1. cubic GaAs in F4̄3m, #216, interstitial H at the Ga core of the Frank partial of vacancy type, partial with b = 1/3⟨111⟩ bounding a (111) stacking fault, ξ ∥ ⟨110⟩, lowest-energy core of those found, 1 defect per 16.0 Å of line length: r2SCAN meta-GGA (remark: not checked against measurements) bulk defect level (+1/-1) above E_v 0.70 eV
2. aqueous conversion of [Hf(C2H4NO2)(C2H5NO2)(OH)(H2O)3]²⁺ (pentagonal bipyramidal, singlet, ligand bound by 1 amine N and 2 carboxyl O, protonated at amine N) to [Hf(C2H4NO2)(C2H5NO2)(OH)(H2O)4]²⁺ (dodecahedral, singlet, ligand bound by 1 amine N and 2 carboxyl O, protonated at amine N), balanced by liquid water; ligand, in any protonation state: glycinate: ωB97M-V/SMD//B3LYP-D4 with no outer waters (remark: not checked against measurements) standard Gibbs energy difference (products − reactants) at 25 °C 11.0 kJ mol⁻¹
3. pristine (001) facet of m-HfO₂, surface O atom (bonded to 2 Hf, and to C of the adsorbate; level with the adsorbate-free surface's top heavy atom) beside intact adsorbed C2H4, at a coverage of 0.95/nm²: HSE06 ΔSCF on r2SCAN+rVV10 geometries (remark: its lab check passed, but had no case like this; the surface is metastable, as it has a lower form; a bond of the surface opens) E_B(O 1s) (adsorbate-free surface E_vac = 0, calibrated to one experimental line) 537.06 eV, O 1s core-level shift with respect to the substrate line 1.02 eV
4. Mg-doped zinc-blende BeO (25% of cations replaced), fully relaxed, single Be₃₆Mg₁₂O₄₈ SQS: r2SCAN meta-GGA (remark: not checked against measurements) a 3.992 angstrom
5. hexagonal Zr in P6₃/mmc, #194, dissolved Re: r2SCAN meta-GGA (remark: this method missed its lab check on differences between solutes) equilibrium vacancy-mechanism diffusion activation energy Q, measured from its lowest-energy site 3.08 eV
6. NH₂/NH-terminated β-Si₃N₄(0001) (6.0 and 6.0 nm⁻², respectively), reaction Al-N-H* + AlMe3 → Al-N-AlMe2* + CH4 (next cycle's ligand exchange; following N-H* + AlMe3 → N-AlMe2* + CH4 and then N-AlMe2* + NH3 → N-AlMe(NH2)* + CH4 and then N-AlMe(NH2)* + NH3 → N-Al(NH2)2* + CH4; the grafted Al is bonded to one N and two NH2 of the surface), periodic cell with a 1.50 nm² cross section: r2SCAN+rVV10 (remark: other bonds change too) zero-point energy correction to the activation barrier from the adsorbed state -0.04 eV, ΔZPE (separated reactants → transition state) 0.02 eV, zero-point energy correction to the reaction energy (separated reactants to separated products) 0.10 eV
7. c-In₂O₃, Cr_In, charge +2, spin 1/2, on the In site with 6 O at a mean 2.19 Å, about C2 symmetry, nucleus: In with 6 O at 2.16 to 2.33 Å, 3.73 Å from the atom with the most spin, mean of 2 alike: HSE06 hybrid DFT (remark: the isotropic part lacks core polarization) smallest-magnitude principal value of the ¹¹⁵In hyperfine tensor 14.4 MHz, indium-115 hyperfine tensor eigenvalue with the second-largest absolute value 14.6 MHz, principal ¹¹⁵In hyperfine coupling constant of largest magnitude 16.5 MHz
8. polar orthorhombic (Pca21) Hf₀.₅Zr₀.₅O₂ with Y on 12.5% of the cation sites and Mo on 6.25% of the cation sites, fully relaxed (zero stress), one Hf₁₃Zr₁₃Y₄Mo₂O₆₄ SQS realization, single ferroelectric domain, Voigt axes 1 ∥ long lattice vector and 3 ∥ P counted from fluorite: r2SCAN meta-GGA (remark: not checked against measurements) d33 -2.8 pm/V, d31 -7.9 pm/V, d32 -1.9 pm/V, d15 -5.9 pm/V, d24 7.7 pm/V, piezoelectric strain coefficient d33,f of a laterally clamped film, along c -5.11 pm/V